Simulation summary

With r2SCAN+rVV10, we obtain for C13H19AlCl2N2 in C2/c a formation energy of -0.26 eV/atom.